Simulation summary

r²SCAN on HSE06 geometries predicts that Rh_Si in 3C-SiC (3C polytype, charge -1, spin 1, about Cs symmetry, nucleus: C with 3 Si at 1.84 to 1.87 Å and 1 Rh at 2.02 Å, 2.02 Å from the atom with the most spin, the lower in isotropic coupling's size of 2 such) (remark: the ground state is unsure) has a Voronoi atomic spin population ρ of 0.101 electrons.